TaIrSi (space group Pnma); r²SCAN; formation enthalpy: -0.9 eV atom⁻¹
Mg2RhPd2Zn5 (space group P4/mbm); r²SCAN; unscreened free-electron (Drude) plasma energy: 4.83 eV; lowest unscreened intraband plasma energy over electric-field directions: 4.20 eV; energy of the lowest-lying plasmon: 12.76 eV; localized surface plasmon resonance quality factor −ε1/ε2 at 633 nm: 0.02; solar energy absorption of an opaque layer: 37 %; visible transmittance T_vis at a film thickness of 10 nm: 24 %